DFT results

Q: What does HISS give for the Mo4 Nb1 Ru2 Ti1 (11-20) surface in R-3m, No. 166 (11.0-Å-thick slab) (remark: doubtful: it includes the strain energy of another functional's geometry)?
A: The E_surf is 2.8 J m⁻².

Task: estimate the EAM (force field) result for Co5 Fe4 in I4/mmm, No. 139.
Answer: volume 11 Å3/atom

Task: estimate the r²SCAN result for the Ag3 Cu2 (110) surface in I4/mmm, No. 139 (7.9-Å-thick slab).
Answer: E_surf 1.2 J m⁻²

Task: estimate the r²SCAN result for a Fe_Al^0 center in Al1 Fe2 Zn1 in I4/mmm, No. 139 (supercell size: 36 atoms).
Answer: mean outward relaxation of the nearest neighbours around the defect -0.026 Å and largest atomic shift in the host crystal 0.028 Å

Task: estimate the RS-DDH result for Hf1 Se8 Sn1 Zr2 in P-3m1, No. 164.
Answer: calculated maximum gap around the Fermi energy 0.891 eV and calculated HOMO-LUMO gap 0.891 eV

Task: estimate the DD-RSH-CAM result for Ge1 O8 Sn3 in C222, No. 21.
Answer: calculated maximum gap around the Fermi energy 4.888 eV and calculated HOMO-LUMO gap 4.888 eV

Q: What does r2SCAN+SOC give for a C_N^0 center (next to 6 Zr) in C1 N4 Nb1 Zr4 in R-3m, No. 166 (30-atom cell, μi = μi(pure element)) (remark: doubtful: it includes the strain energy of another functional's geometry)?
A: The E_form is 1.6 eV.

Q: What does SevenNet-l3i5 (machine-learned potential) give for Ni2 Pd1 Si4 in R-3m, No. 166?
A: The compression modulus is 153 GPa.

Task: estimate the PET-OMat-S (machine-learned potential) result for Ge1 Sb3 in R-3m, No. 166.
Answer: E_f 0.1 eV atom⁻¹

Task: estimate the GGA-PBEsol result for a Mo_Zr center (7-fold site) in In1 Pb3 Zr5 in P6_3/mcm, No. 193 (1 out of 20).
Answer: electronic DOS in a window of about ±0.4 eV centered on the Fermi energy 0.647 states/eV per atom

Task: estimate the SevenNet-0 (machine-learned potential) result for Mo1 Nb2 Ta1 W2 in Amm2, No. 38.
Answer: compression modulus 222 GPa

Q: What does PBEsol+DMFT give for a Cr_Mg center (4-fold site) in Mg2 O4 Si1 in Cmc2_1, No. 36 (1 out of 12)?
A: The long-time d-shell moment in the paramagnet (maximum over sites) is 3.884 μB and the largest instantaneous d-shell magnetic moment is 3.934 μB.